DFT results

We ran r2SCAN on Na₄Cu(P₃O₉)₂·4H₂O [P1̄] and found that its magnetization M is 0.0 μ_B/atom.
When intermetallic V₁₅Ru [Pm3̄m] is calculated with r2SCAN, the magnetization M is 0.2 μ_B/atom.
We ran r2SCAN on ScFe₃Si₂ (scandium iron silicide) [P6/mmm] and found that its magnetization M is 0.0 μ_B/atom.
When K₂TlNpSe₄ (potassium thallium neptunium selenide) [P2/m] is calculated with r2SCAN+rVV10, the magnetization M is 0.0 μ_B/atom.
When AgRuF₇ (silver ruthenium fluoride) [P2₁/c] is calculated with r2SCAN, the magnetization M is 0.0 μ_B/atom.
When intermetallic Ti₂CuGa [P4/mmm] is calculated with r2SCAN, the magnetization M is 0.4 μ_B/atom.
We ran r2SCAN+U on Co₂O(AsO₄) [Pnnm] and found that its magnetization M is 0.0 μ_B/atom.
When intermetallic NaUPd₆ [P4/mmm] is calculated with r2SCAN, the magnetization M is 0.2 μ_B/atom.